Simulation summary

[harmonic transition-state theory on optB88-vdW//rev-vdW-DF2] the reaction Ni(CH2CHCH)* → Ni* + CH2CHCH* on Si-terminated NiSi2(111) (remark: the same calculation in rev-vdW-DF2 missed its lab check on barriers; the saddle is mainly another motion than the bond's breaking): log₁₀ of the forward rate constant k_f (s⁻¹) at 200 °C = 5.9, log₁₀ of the forward rate constant k_f (s⁻¹) at 300 °C = 7.1, log₁₀ of the forward rate constant k_f (s⁻¹) at 400 °C = 8.0, log10 of the reverse rate constant in s⁻¹ at 300 °C, per site at unit coverages = 2.9
[DFT (PBEsol)] Ag, Ni_Ag–V_Ag center, ground-state configuration along the migration path (remark: a rival form or path lies close; this method missed its lab check): relaxation volume ΔV_rel = -11.6 Å^3
[r²SCAN + Boltzmann transport with a constant mean free path] B19 WIr [Pmma], r2SCAN structure, axes b < a < c (remark: this method missed its lab check): ordinary R_H at 295 K (H ∥ a, low-field limit, negative if electron-like) = 1.83 ×10⁻¹⁰ m³/C, 295 K ordinary Hall coeff. (low field, B along b, − for electrons, + for holes) = 1.82 ×10⁻¹⁰ m³/C, low-field ordinary Hall coeff. (295 K, B ∥ c, n-type negative) = 0.630 ×10⁻¹⁰ m³/C, direction-averaged initial slope dρ_H/dB of the ordinary Hall resistivity at 295 K (negative if electron-like) = 1.43 ×10⁻¹⁰ m³/C
[PBE0-D3(BJ)/SMD//B3LYP-D4] silicon–carbon bond cleavage by HF under aqueous conditions for SiC or SiCO modeled as the cluster Si(OH)3-CH2SiH3, no further explicit waters, etchant at 1 mol/L, a second alternative to the lowest path found, dissociative path (remark: this method missed its lab check): maximum Gibbs energy rise from the reactants or any minimum to a later transition state at 25 °C = 155.0 kJ mol⁻¹
[HSE06 on r²SCAN+rVV10 geometries] an 8-layer stack of BN in Ab Bc Ca Ab Bc Ca Ab Bc stacking, sites lettered from the bottom, anions in capitals (remark: not checked against measurements): layer-resolved CBM weight (layer 3, numbered bottom to top) = 1 %, layer-resolved CBM weight (layer 4, numbered bottom to top) = 3 %, layer-resolved CBM weight (layer 5, numbered bottom to top) = 10 %, layer-resolved CBM weight (layer 6, numbered bottom to top) = 24 %, layer-resolved CBM weight (layer 7, numbered bottom to top) = 37 %, layer-resolved CBM weight (layer 8, numbered bottom to top) = 26 %
[HSE06+D3(BJ)//r²SCAN+rVV10] single Ti adatom on bare wurtzite ZnO(10-10), reactive adsorption included (remark: the same calculation in r2SCAN+rVV10 missed its lab check; it reacts with the surface, and a lower structure may well be missing): adatom adsorption energy vs. free atom, sign chosen so that positive means bound = 6.35 eV
[DD-PBE0 on HSE06 geometries] AlN, point defect Al_N, charge +3, spin 1/2, about C1 symmetry, nucleus: Al with 3 N at 1.83 to 1.87 Å and 1 Al at 2.54 Å, 2.54 Å from the atom with the most spin (remark: this charge is never the stable one; the isotropic part lacks core polarization): ²⁷Al isotropic hyperfine coupling constant = 100 MHz, ²⁷Al dipolar hyperfine coupling b (A_∥ = a_iso + 2b) = 12.0 MHz
[r²SCAN+rVV10] adsorbed nickel cluster of 4 atoms on graphene, lowest in energy among the heaped or upright isomers: shortest Ni-Ni internuclear distance in the cluster = 2.28 Å, d_min to surface C = 2.08 Å, q_B(cluster) = 0.76 e, Hirshfeld-partitioned net spin moment on the supported cluster = 2.7 μ_B, E_adh, frozen free-cluster reference (positive = bound) = 2.39 eV